Y3Co4 (Amm2)
functional: PBE
density: 6.43 g/cm³
energy above competing phases: 20 meV/atom
cohesive energy: 4.84 eV/atom
states at Fermi level: 0.88 per eV per atom

KNaMn2O4 (P21/m)
functional: r²SCAN+U+rVV10
density: 4.08 g/cm³
energy above competing phases: 41 meV/atom

PbMnF4 (Fdd2)
functional: PBE+U
calculated band gap: 4.4 eV

Li5Te2Br (Imm2)
functional: HSEsol
volume: 24 Å³ per atom